Calculated properties

Task: estimate the DFT-PBEsol result for the band of the As-H stretch of AsH2 bonded to Si (the lower in wavenumber of 2 such; one mode per cell) at the reacting site after the step AsH3(g) → AsH2* + H* (at neighbouring atoms of two dimers in one row (bare Si and bare Ge)) on bare Si(001)-2×1 (2.4 nm² supercell) (remark: the product may have lower forms).
Answer: average interatomic distance in the bonds that stretch 1.541 angstrom

Q: What does a mean-field microkinetic model on optB88-vdW//rev-vdW-DF2 (worse than guessing on published processes) give for thermal ALD of Ru on Ru(0001) from (1-isopropyl-4-methylbenzene)(cyclohexa-1,3-diene)ruthenium and N2O (doses: 10 Pa for 2 s then 100 Pa for 10 s, with 5 s purges, chd: 1,3-cyclohexadiene, cymene: p-cymene) (remark: this model missed its lab check; the model has no sink for the precursor's carbon, so any that stays limits growth; no sign that the precursor is stable)?
A: The ALD process window, max. temperature (50–400 °C scanned) is 400 °C.

Task: estimate the DFT-HSE06 result for O on P's site in zinc-blende AlP [F-43m] (with the pure elements as reservoirs) (remark: not checked against measurements).
Answer: formation energy with the Fermi level at midgap -1.49 eV, defect charge state q (EF at midgap) 1 e, E_f(q = +1, EF = E_VBM) -2.63 eV, E_f(q = 0, EF = E_VBM) -0.88 eV and E_f(q = -1, EF = E_VBM) 1.13 eV

Q: What does RPBE//rev-vdW-DF2 give for the reaction cyclo[CH(SiH3)CHCHCHCH]* → (Cp)* + SiH3* on Si-terminated IrSi(011) (axes b < a < c) (remark: a much lower path may exist; it probably has a faster way to split)?
A: The forward activation barrier from the adsorbed reactant is 2.44 eV and the ETS − E(gas-phase reactant) is 1.99 eV.

Q: What does one-shot HSE06 on r2SCAN+rVV10 orbitals and geometries give for a free-standing (011) film of 12 cation layers cut from polar orthorhombic (Pca21) HfO2 (polar axis c, 1×2 cell, with 1 × (O²⁻ added on the positive face and O²⁻ taken off on the negative face) per 74 Å² cell) (remark: this method missed its lab check; the k-mesh can miss a band edge)?
A: The bulk-referenced ionization potential of the positively polarized surface is 7.20 eV and the ionization energy from the bulk VBM at the negative polar surface is 7.22 eV.

Q: What does PBE0-D3(BJ)/SMD//B3LYP-D4 with no outer waters and a literature proton hydration energy give for the aqueous equilibrium [MoO2(OH)2(H2O)] + Cl⁻ + H⁺ ⇌ [MoO2Cl(OH)(H2O)2] (remark: not checked against measurements, and ωB97M-V/SMD's mean absolute error on binding constants is 8.1 log units)?
A: The base-10 logarithm of the equilibrium constant at 25 °C is 5.2.

Q: What does r2SCAN+rVV10 give for MoO2Cl2 adsorbed on a full inhibitor layer of methoxytrimethylsilane (bound by SiMe3(OMe) → SiC4H11O* + ½ H2; 2.6 per nm²) on Mo (110), bare (1.54 nm² surface unit cell) (remark: not checked against measurements)?
A: The molecular adsorption energy (negative if bound) is -4.60 eV.

Q: What does ωB97M(2) with measured sublimation enthalpies and rev-vdW-DF2's formation energy of the solid give for the reaction NbCp(CO)4(g) + 2 SiH3N(CH3)2(g) → NbSi2(s) + 2 CH3NCH2(g) + 5/3 CH3CCH(g) + 4 CO(g) + 19/6 H2(g) (remark: the same calculation in ωB97M-V missed its lab check)?
A: The change in enthalpy on reaction, ΔH, at 298 K is 5.23 eV.

Task: estimate the ωB97M-V without VV10//ωB97X-D3(BJ) result for gaseous W(NH2)3 (name: triamidotungsten).
Answer: permanent dipole moment 0.00 D

Task: estimate the rev-vdW-DF2 result for P substituting for Cu at the coincidence interface of Al-terminated θ-CuAl2(001) with two sheets of graphene (one solute atom per 1.08 nm², matched at 3:20 surface cells, rotated by 15°, graphene strained by 3.5% and -0.4%) (remark: the same calculation in r2SCAN missed its lab check; an idealized interface, with no sites tried inside the graphene).
Answer: Rice-Wang change in cleavage work per impurity atom (negative when embrittling), impurity left on the CuAl2 side of the cleaved interface -0.28 eV

Q: What does r2SCAN+rVV10 give for Li adatom on a free-standing 1T-ZrS2 monolayer containing a single top-layer S vacancy (transition state for permeation through the layer)?
A: The energy penalty for distorting the sheet is 0.74 eV.

Q: What does r2SCAN+rVV10 give for a surface Ge atom (bonded to Cl and 3 Si; 2.1 Å below the surface's top heavy atom) of (100)-oriented Si0.5Ge0.5 in the 2×1 dimer reconstruction with one chemisorbed Cl at every dimer atom (remark: one random arrangement of the alloy)?
A: The Ge–Cl bond length is 2.16 angstrom, the shortest Ge–Si bond length is 2.40 angstrom and the maximum bond distance r_max(Ge–Si) is 2.46 angstrom.

Task: estimate the DFT-HSE06 result for an adatom of Au on free-standing monolayer 2H-WSe2.
Answer: lowest-energy charge state for a mid-gap Fermi level 0.00 e, stable charge state, max. 1 e and minimum stable defect charge q_min -1 e

Task: estimate the transition-state theory with Eckart tunneling on CCSD(T)//ωB97X-D3(BJ) result for the gas-phase reaction H2O + cyclo[OSiH2OSiH2] → HOSiH2OSiH2OH (second reactant: a molecular model of a siloxane ring of two Si; surface modeled: silica) (remark: not checked against measurements).
Answer: log10 rate constant (cm3 molecule-1 s-1, 100 °C, high-P limit) -20.3, log10 rate constant (cm3 molecule-1 s-1, 200 °C, high-P limit) -18.8, log10 rate constant (cm3 molecule-1 s-1, 300 °C, high-P limit) -17.7 and log10 rate constant (cm3 molecule-1 s-1, 400 °C, high-P limit) -16.9

Task: estimate the DFT-r2SCAN result for cleavage through a sheet of Ga on Al sites in the (10-10) plane of AlN [P63mc] (wurtzite structure, 1.62 Ga per nm² or 1 per 4 primitive cells of the plane, neutral cell, cut between atomic planes 1.79 Å apart, with Al and N outermost on both sides) (remark: not checked against measurements; may depend on the slab's thickness).
Answer: change in relaxed ideal work of fracture per Ga atom (energy at the new surface minus that in the bulk, negative if embrittling) -0.30 eV, relative change in relaxed W_sep vs. the pure crystal -1.6 % and relaxed cleavage energy (sum over both faces) 4.77 J/m²

Q: What does scalar-relativistic MP2 give for a single gas-phase pair of neutral He and Cd atoms (collision: head-on, energy: CM frame, electronic state: lowest found) (remark: not checked against measurements)?
A: The distance of closest approach at 1000 eV is 0.2785 angstrom and the distance of closest approach at 3000 eV is 0.157 angstrom.

Q: What does RPBE on rescaled r2SCAN geometries give for H trapped at a vacancy of Zr in ZrC [Fm-3m] (remark: not checked against measurements; the lone vacancy reconstructs, with host C displaced off the lattice sites)?
A: The log10 of the vacancy-to-host-atom ratio at which half of the hydrogen is trapped at 100 °C is -23.8, the log10 of the vacancy-to-host-atom ratio at which half of the hydrogen is trapped at 400 °C is -13.2 and the log10 of the vacancy-to-host-atom ratio at which half of the hydrogen is trapped at 800 °C is -8.4.

Q: What does DFT (LDA) give for TiO2 in the rutile structure with Al on 2 of the Ti sites and 1 O site left vacant in 8 formula units ((110) epilayer, -2% biaxial strain, most stable atomic arrangement identified, sp. gr. Cm, ideal rutile crystal axes chosen so that a ≤ b) (remark: not checked against measurements; undoped rutile TiO2 comes out much too soft; includes local shifts around the defects)?
A: The average polar displacement of Ti along a is 0.053 angstrom, the mean Ti polar displacement ⟨ub⟩ is 0.053 angstrom, the average Ti polar off-centering along c is 0.035 angstrom and the ionic polarization P_ion (nominal charges) is 16.2 μC/cm2.

Q: What does r2SCAN-D4//ωB97X-D3(BJ) give for the gas-phase ion-pair formation e⁻ + SeH(OiPr) → Se(OiPr)⁺ + H⁻ + e⁻ (remark: not checked against measurements)?
A: The minimum energy thermochemically required for the reaction at 0 K is 10.43 eV.

Q: What does r2SCAN+rVV10 give for one Pt atom on free-standing monolayer h-BN with a single B vacancy, at 6% biaxial tension (where it lands)?
A: The QTAIM charge of Pt is 0.80 e, the μ_Pt (Hirshfeld) is 0.56 Bohr magnetons, the total magnetic moment is 1 Bohr magnetons and the minimum Pt–N separation is 1.93 angstrom.

Q: What does DFT-PBEsol give for interstitial F in a TiN(001)/a-HfO2/TiN(001) stack with an excess of 5.2 O per nm² (2.5 Å from the terminating plane of the electrode at interface 1, density per area 8.6×10¹³ cm⁻²) (remark: one site in one model)?
A: The number of electrons donated to the metal gate by the defect, Bader partitioning is -0.52 and the Bader charge on F is -0.77 e.

Task: estimate the r2SCAN on HSE06 geometries result for the point defect F_O in rutile (titanium dioxide) (charge 0, spin 1/2, about Cs symmetry, nucleus: Ti with 6 O at 1.92 to 2.00 Å, 3.5 Å from the atom with the most spin) (remark: not checked against measurements).
Answer: quadrupole coupling constant eQV_zz/h for titanium-47 -12.4 MHz

Task: estimate the r2SCAN on r2SCAN+rVV10 geometries result for a C atom (bonded to 3 H and C) of intact adsorbed acetic acid on bare NiSi(010), in the setting Pnma, whose b is the shortest axis (coverage 0.89 per nm²) (remark: the thin slab distorts; the surface is metastable, as it has a lower form; at best metastable, as a reacted form is lower).
Answer: ground-state QTAIM charge of C 0.13 e, Bader charge on C in the core-hole state, including the charge of the hole -1.09 e and ΔN_Bader of the adsorbate (core-hole state minus ground state, overestimates charge transfer) 0.37

Task: estimate the HSE06 on r2SCAN geometries result for a Zn atom (bonded to 5 O; 3.78 Å from the defect) at an O vacancy (charge +2; the missing O was bonded to 3 In and 2 Zn; nearest metals Zn at 2.2 Å, In at 2.4 Å, In at 2.4 Å, Zn at 2.4 Å and In at 2.6 Å) in amorphous InZnO_x (In/Zn = 1/2) (remark: such values missed their lab check; a learned potential made the glass).
Answer: C_Q (e²qQ/h) of ⁶⁷Zn -31.0 MHz

Task: estimate the r2SCAN-D4//ωB97X-D3(BJ) result for gas-phase negative ion formation via e⁻ + TiCl3(OH) → TiCl2(OH)⁻ + Cl (remark: not checked against measurements; a structure keeps a stray imaginary mode).
Answer: minimum energy thermochemically required for the reaction at 0 K 3.03 eV

Task: estimate the DFT (LDA) result for Mg-Hf co-doped wurtzite AlN with 16.7% Mg and 16.7% Hf on the cation sites ((0001) film, +3% biaxial strain, one Al32Mg8Hf8N48 SQS) (remark: not checked against measurements).
Answer: static dielectric tensor component ε11 = ε22 at constant strain (3 ∥ c) 9.71 and static dielectric constant parallel to c at constant strain, ε∥^S 15.86

Task: estimate the PBEsol on HSE06 geometries result for Si on Ga's site with added H (charge +2; 2.2 Å into the amorphous InGaZnO4 from the interface; nearest its centre are O at 1.1 Å, Zn at 1.9 Å and O at 1.9 Å) in a stack of amorphous InGaZnO4 capped with amorphous Al2O3 (remark: atoms' shifts narrowly missed their lab check; one small model of the interface; includes a wider rearrangement of the stack).
Answer: initial-state contribution to the defect-induced Zn 2p binding-energy shift of an atom 3.9 Å from the defect's center 0.31 eV, initial-state contribution to the defect-induced Ga 2p binding-energy shift of an atom 4.4 Å from the defect's center 0.25 eV, initial-state contribution to the defect-induced Ga 2p binding-energy shift of an atom 4.5 Å from the defect's center 0.74 eV and initial-state contribution to the defect-induced Zn 2p binding-energy shift of an atom 4.6 Å from the defect's center 0.43 eV

Task: estimate the DFT-PBEsol result for charge-compensated Mg-doped HfO2, space group Pbcn (No. 60), 3.12% cation-site doping, 1.56% of O sites vacant (0% biaxial strain relative to the polar phase's (001) plane, lowest-energy orientation for this phase, one Hf31MgO63 SQS cell) (remark: not checked against measurements).
Answer: calculated energy band gap (counting any defect levels) 4.03 eV

Q: What does LAK on r2SCAN geometries give for an O atom (bonded to 2 Ga and 2 Zn; 3.01 Å from the defect) at interstitial H (charge +1; as a hydroxyl; nearest metals Zn at 2.4 Å, Zn at 2.5 Å, In at 2.7 Å, Ga at 2.7 Å and Zn at 2.8 Å) in amorphous InGaZnO4 (cooled at 3 K/ps) (remark: such values missed their lab check; a learned potential made the glass; includes a lasting rearrangement of the glass)?
A: The ¹⁷O quadrupole coupling constant (C_Q) is -2.71 MHz.

Task: estimate the r2SCAN with semicore states result for an In atom (bonded to 5 O at 2.03 to 2.46 Å) in amorphous InGaO_x (In/Ga = 2/1) (pristine structure from quench run 1) (remark: such values missed their lab check, which had only other elements; a learned potential made the glass).
Answer: quadrupole coupling constant C_Q of ¹¹⁵In 209 MHz

Task: estimate the transition-state theory on HSE06-D3(BJ)//r2SCAN+rVV10 result for SiH3(NSi2H6) adsorbed on amorphous SiO2 with 4.1 OH per nm² (1.45 nm² cell, gas at 10 Pa) (remark: not checked against measurements; one patch of a glass that a learned potential made; the slab has a lower form).
Answer: log₁₀ of the equilibrium fractional surface coverage of the undissociated molecule at 250 °C, reactions excluded -5.3

Task: estimate the r2SCAN on HSE06 geometries result for the point defect P_O in beta-gallium oxide [C2/m] (charge +2, spin 1/2, on the O site with 3 Ga at a mean 1.91 Å, about C1 symmetry, nucleus: O with 1 P at 1.64 Å and 2 Ga at 1.95 to 2.23 Å, 1.64 Å from the atom with the most spin) (remark: this charge is never the stable one; in a test radical the isotropic part was over 25% off the all-electron value).
Answer: ¹⁷O Fermi contact term -17.5 MHz and ¹⁷O anisotropic hfi parameter (A∥ − a)/2 -15.5 MHz